Crystal; Space group; Functional; Remark; Excess enthalpy over a mechanical mixture of Cmc21 SiGe and Cmc21 SiC [meV per atom]
triclinic Si6Ge5C; P1; SevenNet-l3i5 (machine-learned potential); doubtful: the cell and its end members may not have kept one structure; 16.11
monoclinic ordered Si1.5Ge0.5C; P2_1; SevenNet-l3i5 (machine-learned potential); doubtful: the cell and its end members may not have kept one structure; -152.1